DFT results

Within HSE06, Sr₆CoRu₂O₁₂ (strontium cobalt ruthenium oxide) (C2/m) is found to have a magnitude of the largest Co magnetic moment within atomic spheres of 2.62 Bohr magnetons, a magnitude of the largest Ru magnetic moment within atomic spheres of 1.55 Bohr magnetons and a magnitude of the largest O magnetic moment within atomic spheres of 0.18 Bohr magnetons.